Crystal, Space group, Functional, Result
Fr2MnF5, P4/mmm, HSE06 hybrid DFT, size of the largest magnetic moment inside any manganese atomic sphere 3.30 Bohr magnetons
CaCuGeO4·H2O, P21/c, HSE06 hybrid DFT, size of the largest magnetic moment inside any copper atomic sphere 0.73 Bohr magnetons
CrNbF6, I4/mmm, HSE06 hybrid DFT, size of the largest magnetic moment inside any chromium atomic sphere 3.13 Bohr magnetons; size of the largest magnetic moment inside any niobium atomic sphere 0.47 Bohr magnetons
C11H11CuN3O8, P-1, HSE06 hybrid DFT, size of the largest magnetic moment inside any copper atomic sphere 0.77 Bohr magnetons